We ran DFT (r2SCAN) on Ta₃Ti(110) [#225] (4.7 Å slab) and found that its surface energy is 2.35 J/m².

We ran revPBE on an antimony substitutional on germanium in a sheet of GeSe (on 1 of 16 sublattice sites) (remark: doubtful: it includes the strain energy of another functional's geometry) and found that its substitution energy is 0.98 eV.

We ran PBE+D3(BJ) on a sheet of TiOCl [Pmmn] (1 layer) and found that its formation energy is -2.34 eV per atom.

We ran DFT (r2SCAN) on an arsenic substitutional on lead (6-fold site) in Rh₃Pb₂Se₂ [#166] (on 1 of 8 sublattice sites) and found that its density of states within about 0.4 eV of the Fermi level is 0.502 states/eV per atom.